[DFT (r2SCAN)] RhNbZr2 [P4/mmm]: lattice constant a = 3.310 Å, lattice constant c = 6.904 Å
[DFT (r2SCAN)] Al2AgLiSe4 [I-4], tin atom occupying an aluminum lattice site (Sn_Al) (site 2 of 2), 1 out of 8: lattice constant a = 5.965 Å, lattice constant c = 11.04 Å, mean distance from the doped site to its 4 nearest neighbours = 2.698 Å, change in volume per atom = 2.765 %
[DFT (PBEsol)] Cd4ZnS5, (010) film, about 10 Å thick ({110} on the underlying cubic axes): lattice constant a = 4.040 Å, lattice constant b = 5.744 Å, mean distance to the nearest neighbour = 2.417 Å, height between the outermost atoms = 8.464 Å
[DFT (r2SCAN)] CeLi2N2 [P-3m1]: lattice constant a = 3.570 Å, lattice constant c = 5.432 Å, density = 5.041 g/cm³, mean distance to the nearest neighbour = 2.116 Å, shortest distance between two atoms = 2.044 Å [measured: a = 3.557, c = 5.496 Å]
[DFT (PBEsol)] Ni4Pd5 [Immm]: lattice constant a = 2.675 Å, lattice constant b = 8.002 Å, lattice constant c = 10.82 Å
[DFT (PBEsol)] Pb2Sn3HgS6 [P1]: lattice constant a = 4.114 Å, lattice constant b = 8.320 Å, lattice constant c = 9.076 Å
[DFT (r2SCAN)] SrPd2GaSi [P4/nmm]: lattice constant a = 4.356 Å, lattice constant c = 10.10 Å
[DFT (r2SCAN)] AlNi2O4 [I41/amd]: lattice constant a = 5.722 Å, lattice constant c = 8.089 Å
[DFT (PBEsol)] molybdenum mononitride [P63/mmc], iron atom occupying a molybdenum lattice site (Fe_Mo) (site 2 of 2), 1 out of 16: lattice constant a = 2.825 Å, lattice constant c = 11.26 Å, mean distance from the doped site to its 6 nearest neighbours = 2.142 Å, change in volume per atom = -0.624 %
[hybrid DFT (HSE06)] scheelite SrWO4 [I41/a], Mn substituting for W, 1 in 8: lattice constant a = 5.421 Å, lattice constant c = 12.05 Å, mean distance from the doped site to its 4 nearest neighbours = 1.632 Å, change in volume per atom = -0.521 %
[DFT (r2SCAN)] Co2Sn13 [P-1]: lattice constant a = 6.858 Å, lattice constant b = 6.915 Å, lattice constant c = 8.815 Å
[DFT (r2SCAN)] A15 AuTa3, titanium atom occupying a gold lattice site (Ti_Au), 1 out of 8: lattice constant a = 5.213 Å, mean distance from the doped site to its 12 nearest neighbours = 2.861 Å, change in volume per atom = 0.189 %
[DFT (r2SCAN)] Pt2Cu3Zn3 [Pmmm]: lattice constant a = 3.761 Å, lattice constant b = 3.799 Å, lattice constant c = 7.354 Å
[DFT (r2SCAN)] GaIr2Sr2Si [P4mm], aluminum atom occupying a silicon lattice site (Al_Si), 1 out of 4: lattice constant a = 4.277 Å, lattice constant c = 7.716 Å, mean distance from the doped site to its 4 nearest neighbours = 2.478 Å, change in volume per atom = 1.282 %
[DFT (PBEsol)] germanium(II) sulfide, two-dimensional structure: lattice constant a = 3.729 Å, lattice constant b = 5.492 Å, mean distance to the nearest neighbour = 2.372 Å, height between the outermost atoms = 2.424 Å, mean distance from Ge to its 3 nearest neighbours = 2.460 Å
[DFT (PBEsol)] Ta3CrTi2C6 [P-1], nitrogen atom occupying a carbon lattice site (N_C) (next to 2 Cr, 3 Ta and 1 Ti), 1 out of 12: lattice constant a = 3.088 Å, lattice constant b = 5.274 Å, lattice constant c = 8.098 Å, mean distance from the doped site to its 6 nearest neighbours = 2.192 Å, change in volume per atom = -0.162 %